Computed values

Task: estimate the DFT (PBEsol) result for Ti2AlCuO6 (R3) (-2.25% biaxial strain in (0001), no Poisson relaxation) (remark: doubtful: two programs disagree under PBEsol).
Answer: hole mass (harmonic mean over directions) 3.505 m_e

Task: estimate the DFT (r2SCAN) result for AlSc2N3 (I-4m2).
Answer: hole mass (harmonic mean over directions) 5.001 m_e

Q: What does DFT (PBEsol) give for CrO (P42/mmc) (+1.6% biaxial strain in the (001) plane) (remark: doubtful)?
A: The hole mass (harmonic mean over directions) is 5.537 m_e.

Task: estimate the revTPSS result for 2H-SiC (P63mc) (+0.8% biaxial strain in the (10-10) plane).
Answer: hole mass (harmonic mean over directions) 0.668 m_e
When unstrained SiC (4H, P63mc) is measured, the hole mass is 1 m_e (300 K).

Q: What does RPBE give for ReSr3H7 (P63/mmc) (+3% uniaxial deformation along [0001])?
A: The hole mass (harmonic mean over directions) is 2.414 m_e.

Q: What does DFT (LDA) give for FeAsS (P21/c) (remark: doubtful)?
A: The hole mass (harmonic mean over directions) is 0.899 m_e.

Task: estimate the GLLB-SC result for AlGa4P5 (Imm2) ((001) in-plane biaxial strain of -3.6%).
Answer: hole mass (harmonic mean over directions) 0.270 m_e

Q: What does DFT (PBEsol) give for VInO4 (Cmmm)?
A: The hole mass (harmonic mean over directions) is 1.879 m_e.